First-principles data

Calculations on a Ga atom (bonded to 4 O at 1.79 to 1.98 Å) in amorphous InGaZnO4 (cooled at 3 K/ps) (defect-free, quenched sample 4) with r2SCAN meta-GGA (remark: such values missed their lab check; a learned potential made the glass) yield a ⁷¹Ga C_Q of 34.8 MHz and a quadrupolar asymmetry of 0.66.